DFT results

Q: What does DFT-PBEsol give for the (11-20) surface of BaAgAs (space group P63/mmc) (11.4 Å film)?
A: The electron affinity is 3.5 eV.

Q: What does HSE06@PBE give for the (0 0 1) surface of ZnWO4 (zinc tungsten oxide) (space group P2/c) (film 7.5 angstroms in thickness)?
A: The electron affinity is 4.3 eV.